Ag4Au9 in Fm-3m, #225, (331) surface plane by r2SCAN => workfunction 4.74 eV
ScW2N4 in Pnnm, #58, (100) surface plane by r2SCAN => workfunction 1.44 eV
ScGe4 in Cmcm, #63, (010) surface plane by r2SCAN => workfunction 4.53 eV
Co2ZnGa4Ge in P-1, #2, (101) surface plane, NSP calculation by r²SCAN+rVV10 => workfunction 4.39 eV
Li2Ni2Ga2Si in R-3m, #166, (10-14) surface plane, NSP calculation by PBEsol => workfunction 3.57 eV
Sc3CO2 in Immm, #71, (010) surface plane by r2SCAN => workfunction 2.65 eV
Hf5Sn4 in P6_3/mcm, #193, (11-20) surface plane by r2SCAN => workfunction 4.02 eV
Fe2CoAl8 in C2/m, #12, (11-2) surface plane by r2SCAN => workfunction 4.46 eV